{"compound": "orthorhombic ordered Mg0.5Cd0.5Se0.75Te0.25", "space_group": "Pmm2", "method": "PBE", "lowest q = 0 optical phonon frequency ν_opt (minus sign if imaginary) [cm^-1]": 35.65}
{"compound": "MoAl2", "space_group": "I4/mmm", "method": "PET-OMat-S (machine-learned potential)", "lowest q = 0 optical phonon frequency ν_opt (minus sign if imaginary) [cm^-1]": 241.9}
{"compound": "monoclinic ordered Cd0.5Zn0.5Cl2", "space_group": "C2/m", "method": "BLYP+D3", "lowest q = 0 optical phonon frequency ν_opt (minus sign if imaginary) [cm^-1]": 59.44}
{"compound": "hexagonal TiBaO3", "space_group": "P6_3/mmc", "system": "ε = +2% along [1-100], all other strain components zero", "method": "PET-MAD-S 1.6 (machine-learned potential)", "lowest q = 0 optical phonon frequency ν_opt (minus sign if imaginary) [cm^-1]": -170.1}
{"compound": "HfWSiC", "space_group": "Pmmm", "method": "PBE", "lowest q = 0 optical phonon frequency ν_opt (minus sign if imaginary) [cm^-1]": -202.5}
{"compound": "trigonal TlKCl2", "space_group": "P-3m1", "method": "SevenNet-l3i5 (machine-learned potential)", "lowest q = 0 optical phonon frequency ν_opt (minus sign if imaginary) [cm^-1]": 25.70}
{"compound": "rhombohedral GaLiSe2", "space_group": "R3m", "system": "[1-100]–[0001] shear strain: +2.4%", "method": "PBE", "lowest q = 0 optical phonon frequency ν_opt (minus sign if imaginary) [cm^-1]": 52.60}
{"compound": "rhombohedral AlB3N4", "space_group": "R3m", "system": "at 1.5 GPa", "method": "PBE", "lowest q = 0 optical phonon frequency ν_opt (minus sign if imaginary) [cm^-1]": 200.6, "orientationally averaged electronic relative permittivity ε_r,∞": 4.823}
{"compound": "tetragonal NiPdRuSi6", "space_group": "I4mm", "method": "SevenNet-0 (machine-learned potential)", "lowest q = 0 optical phonon frequency ν_opt (minus sign if imaginary) [cm^-1]": -45.90}
{"compound": "A-La2O3", "system": "(0001) plane strained biaxially by -2%", "method": "PBEsol", "lowest q = 0 optical phonon frequency ν_opt (minus sign if imaginary) [cm^-1]": 103.7, "orientationally averaged electronic relative permittivity ε_r,∞": 4.850, "experiment": "unstrained La2O3 (P-3m1): electronic permittivity = 4 (refractive index squared)"}
{"compound": "trigonal GeSb2O6", "space_group": "P-31m", "method": "PBEsol", "lowest q = 0 optical phonon frequency ν_opt (minus sign if imaginary) [cm^-1]": 56.34, "orientationally averaged electronic relative permittivity ε_r,∞": 5.315, "long-wavelength refractive index n_∞ averaged over polarisation directions": 2.305}
{"compound": "hexagonal AlTi4N3", "space_group": "P6_3/mmc", "system": "(0001) plane strained biaxially by -1%", "method": "PBEsol", "lowest q = 0 optical phonon frequency ν_opt (minus sign if imaginary) [cm^-1]": 69.49}
{"compound": "galena (PbS)", "space_group": "Fm-3m", "system": "+2.4% uniaxial strain along [001], other dimensions held", "method": "r²SCAN", "lowest q = 0 optical phonon frequency ν_opt (minus sign if imaginary) [cm^-1]": -44.88}
{"compound": "monoclinic ordered Sc0.25Ga0.5Al0.25N", "space_group": "Pm", "method": "PET-OMAD-S (machine-learned potential)", "lowest q = 0 optical phonon frequency ν_opt (minus sign if imaginary) [cm^-1]": 100.2}
{"compound": "delafossite RhCuO2", "space_group": "R-3m", "method": "SevenNet-0 (machine-learned potential)", "lowest q = 0 optical phonon frequency ν_opt (minus sign if imaginary) [cm^-1]": 96.96}
{"compound": "CdZn3SeTe3", "space_group": "Pmm2", "method": "PBEsol", "lowest q = 0 optical phonon frequency ν_opt (minus sign if imaginary) [cm^-1]": 41.46}
{"compound": "SnMgO2", "system": "sheet", "method": "PBEsol", "lowest q = 0 optical phonon frequency ν_opt (minus sign if imaginary) [cm^-1]": 191.6}
{"compound": "Ta2O5", "space_group": "I4/mmm", "method": "PBEsol", "lowest q = 0 optical phonon frequency ν_opt (minus sign if imaginary) [cm^-1]": -177.0, "orientationally averaged electronic relative permittivity ε_r,∞": 4.199, "experiment": "Ta2O5 (phase not stated): electronic permittivity = 4.84 (refractive index squared)"}
{"compound": "orthorhombic Li2SO4", "space_group": "Fddd", "method": "PBEsol", "lowest q = 0 optical phonon frequency ν_opt (minus sign if imaginary) [cm^-1]": -118.2, "orientationally averaged electronic relative permittivity ε_r,∞": 2.560, "long-wavelength refractive index n_∞ averaged over polarisation directions": 1.600, "experiment": "Li2SO4 (phase not stated): refractive index = 1.465 (single value listed)"}
{"compound": "monoclinic ordered Ga0.75Al0.25As", "space_group": "Cm", "system": "(001) plane strained biaxially by +0.5%", "method": "PBEsol", "lowest q = 0 optical phonon frequency ν_opt (minus sign if imaginary) [cm^-1]": 60.63}
{"compound": "orthorhombic Bi3CoPt2Lu3", "space_group": "Imm2", "method": "PET-OMat-S (machine-learned potential)", "lowest q = 0 optical phonon frequency ν_opt (minus sign if imaginary) [cm^-1]": 70.15}
{"compound": "hexagonal Ti2Zr3Ge3", "space_group": "P6_3/mcm", "method": "PET-OMat-S (machine-learned potential)", "lowest q = 0 optical phonon frequency ν_opt (minus sign if imaginary) [cm^-1]": 86.20}
{"compound": "tetragonal ordered Hf0.25Zr0.5Ti0.25Se2", "space_group": "I-42m", "method": "PBEsol", "lowest q = 0 optical phonon frequency ν_opt (minus sign if imaginary) [cm^-1]": -27.15}
{"compound": "tetragonal Na3PO4", "space_group": "I-42m", "method": "PET-OMat-S (machine-learned potential)", "lowest q = 0 optical phonon frequency ν_opt (minus sign if imaginary) [cm^-1]": 129.5}
{"compound": "Hg2ZnTe3", "space_group": "C2", "system": "-2% biaxial strain in the (100) plane", "method": "PBEsol", "lowest q = 0 optical phonon frequency ν_opt (minus sign if imaginary) [cm^-1]": 29.47}
{"compound": "monoclinic CuRbH2O2", "space_group": "C2", "method": "PBEsol", "lowest q = 0 optical phonon frequency ν_opt (minus sign if imaginary) [cm^-1]": -111.9}
{"compound": "rhombohedral ordered In0.4Ga0.4Al0.2Sb", "space_group": "R3m", "method": "PBE", "lowest q = 0 optical phonon frequency ν_opt (minus sign if imaginary) [cm^-1]": 27.10}
{"compound": "RuCoGeSi", "space_group": "P4mm", "method": "SevenNet-0 (machine-learned potential)", "lowest q = 0 optical phonon frequency ν_opt (minus sign if imaginary) [cm^-1]": 54.87}
{"compound": "tetragonal ordered In0.25Ga0.25Al0.5N", "space_group": "I-4", "system": "at 7.5 GPa", "method": "PBEsol", "lowest q = 0 optical phonon frequency ν_opt (minus sign if imaginary) [cm^-1]": 175.2, "orientationally averaged electronic relative permittivity ε_r,∞": 5.539}
{"compound": "trigonal MoSeS", "space_group": "P-3m1", "system": "(0001) plane strained biaxially by +3.6%", "method": "PBE+D3(BJ)", "lowest q = 0 optical phonon frequency ν_opt (minus sign if imaginary) [cm^-1]": 29.76}
{"compound": "rock-salt AlN", "system": "(111) plane strained biaxially by +0.8%", "method": "PBE+D2", "lowest q = 0 optical phonon frequency ν_opt (minus sign if imaginary) [cm^-1]": 440.8}
{"compound": "WSe2", "system": "atomically thin sheet, isotropic in-plane strain of +1%", "method": "PBE", "lowest q = 0 optical phonon frequency ν_opt (minus sign if imaginary) [cm^-1]": 166.5}